Simulation summary

- rhombohedral potassium metaniobate [#160], Ta-for-Nb substitution (Ta_Nb), 1 in 9: LDA (remark: doubtful: it includes the strain energy of another functional's geometry) ΔE_sub -1.2 eV
- MgInAl2Si2 [Pmn21], Sb substituting for Si (next to 4 Al, 2 In and 3 Mg), 1 in 8: BLYP (remark: doubtful: it includes the strain energy of another functional's geometry) ΔE_sub -0.2 eV
- Li4SiO4 [P-1], N substituting for O (site 2 of 4), 1 in 16: PBE ΔE_sub 5.6 eV
- magnesium monoxide (MgO) [#139], P-for-O substitution (P_O), under +0.8% of biaxial strain in the (001) plane, 1 in 27: PBEsol (remark: doubtful: it includes the strain energy of another functional's geometry) ΔE_sub 9.4 eV
- cesium dichloroiodate (CsICl₂) [#166], S-for-I substitution (S_I), 1 in 8: PBEsol ΔE_sub 1.9 eV
- Al2SiO5 [Pnnm], Zn substituting for Al (5-fold site), 1 in 8: SevenNet-0+D3(BJ) (machine-learned potential) ΔE_sub 5.8 eV
- Pt₃SSe₇Ti [#6], Te-for-Se substitution (Te_Se) (site 2 of 7), 1 in 14: r2SCAN+D3(BJ) ΔE_sub 0.3 eV
- AsBr₃Y₂ [#123], Se-for-As substitution (Se_As), 1 in 4: PET-MAD-S 1.6 (machine-learned potential) ΔE_sub -1.6 eV
- Ge₅N₈Si [#166], Al-for-Ge substitution (Al_Ge) (4-fold site), 1 in 10: PBEsol ΔE_sub -0.8 eV
- columbium (Nb), Sn at a substitutional site (Sn_Nb), 1 in 32: PBEsol (remark: doubtful: it includes the strain energy of another functional's geometry) ΔE_sub -0.9 eV
- GeSi [#38], Ga-for-Si substitution (Ga_Si) (next to 4 Ge), under -1.2% of biaxial strain in the (100) plane ({110} on the underlying cubic axes), 1 in 16: PBE ΔE_sub 0.3 eV
- MoN₂Nb [#156], Zr-for-Nb substitution (Zr_Nb) (site 2 of 2), 1 in 8: PBE ΔE_sub -0.7 eV
- C₇Ge [#215], Sn-for-Ge substitution (Sn_Ge), 1 in 8: PET-OMat-S+D3(BJ) (machine-learned potential) ΔE_sub 5.0 eV
- cubic SrTiO3 [Pm-3m], Sb substituting for Ti, 1 in 7: PBEsol (remark: doubtful: two programs disagree under PBEsol) ΔE_sub 6.3 eV
- NbSiAs [P4/nmm], Ge substituting for Si, 1 in 8: r2SCAN ΔE_sub 0.4 eV
- Cd₂S₃Te₂Zn₃ [#160], Cl-for-Te substitution (Cl_Te) (site 2 of 2), 1 in 8: PET-OMat-S (machine-learned potential) ΔE_sub -0.4 eV
- tungstia (WO₃) [#204], Mo-for-W substitution (Mo_W), 1 in 8: PET-MAD-S 1.6 (machine-learned potential) ΔE_sub 1.4 eV
- Bi4Sb2STe8 [P-1], Sn substituting for Bi (next to 2 S and 4 Te), 1 in 8: MACE-MPA-0 (machine-learned potential) (remark: doubtful: it includes the strain energy of another functional's geometry) ΔE_sub 0.0 eV
- Al₂HfMgO₆ [#44], Bi-for-Mg substitution (Bi_Mg), 1 in 4: BLYP (remark: doubtful: it includes the strain energy of another functional's geometry) ΔE_sub 6.8 eV
- ditantalum silicide (Ta₂Si) [#140], Ni-for-Si substitution (Ni_Si), 1 in 8: LDA ΔE_sub 0.3 eV
- NbW2SnS8 [P-6m2], P substituting for S (site 2 of 4), 1 in 24: r2SCAN+rVV10 ΔE_sub 2.2 eV
- CaPt₆Zr [#123], Ta-for-Zr substitution (Ta_Zr), 1 in 4: PBE (remark: doubtful) ΔE_sub 1.0 eV
- wurtzite boron nitride, C-for-N substitution (C_N), 1 in 18: r2SCAN+D3(BJ) (remark: doubtful: it includes the strain energy of another functional's geometry) ΔE_sub 4.7 eV
- CsBrF4 [C2/m], S substituting for Br (site 2 of 2), 1 in 4: revPBE (remark: doubtful: it includes the strain energy of another functional's geometry) ΔE_sub -0.8 eV
- GaIn₂P₂Sb [#156], Pb-for-Ga substitution (Pb_Ga), 1 in 4: PBE+D3 (remark: doubtful: it includes the strain energy of another functional's geometry) ΔE_sub 1.0 eV
- Ga₂SSe [#160], As-for-S substitution (As_S) (site 1 of 2), 1 in 8: r2SCAN+D3(BJ) ΔE_sub 1.9 eV
- ZrPt2Se6 [P-3m1], I substituting for Se (site 2 of 3), 1 in 24: rev-vdW-DF2 (remark: doubtful: the reference from which the result counts may be unsound) ΔE_sub 0.5 eV
- NbO₅Ta [#6], Hf-for-Ta substitution (Hf_Ta), 1 in 4: PBE (remark: doubtful: it includes the strain energy of another functional's geometry) ΔE_sub 0.6 eV
- diindium trisulfide (In₂S₃) [#169], Ga-for-In substitution (Ga_In) (5-fold site), 1 in 12: PBEsol ΔE_sub 0.0 eV
- C₂Ge₃Si₅ [#8], B-for-Si substitution (B_Si) (site 2 of 5), 1 in 15: PBE ΔE_sub 1.2 eV
- GeSi3O8 [Cmmm], Al substituting for Si (site 2 of 2), 1 in 6: rSCAN (remark: doubtful: it includes the strain energy of another functional's geometry) ΔE_sub 0.9 eV
- Al₃Cu [#123], Sn-for-Al substitution (Sn_Al) (next to 12 Al), 1 in 24: PET-OMAD-S (machine-learned potential) ΔE_sub 0.7 eV